Within PBEsol, Ba3Lu2O7 (space group I4/mmm) (at a pressure of 12 GPa) is found to have a volume of 14.9 Å³/atom. Rb2Ga2SiGe (space group P-6m2) (+1% (0001) biaxial strain) was studied in HSE06, where its volume equals 30.5 Å³/atom.